gas-phase dissociative electron attachment e⁻ + PMe2(NHtBu) → PMe2⁻ + NHtBu by B2GP-PLYP-D3(BJ)//ωB97X-D3(BJ) (remark: not checked against measurements) => thermochemical threshold energy at 0 K 2.68 eV
gas-phase dissociative electron attachment e⁻ + RhMeCl → RhMe + Cl⁻ by ωB97M-V//ωB97X-D3(BJ) (remark: not checked against measurements; a ground state's spin is unsure) => thermochemical threshold energy at 0 K -0.24 eV